At the r²SCAN level, O_i at the asymmetric 86° GB (8 -9 1 5)/(4 -3 -1 -15), hcp Ru (site ranked 74 of 143 by stability with a machine-learned interatomic potential (1 = most stable), 0.97 solute atoms/nm²) (remark: not checked against measurements) shows a segregation energy E_seg, referenced to the lowest-energy site in bulk Ru (negative means segregation is favorable) of -0.95 eV.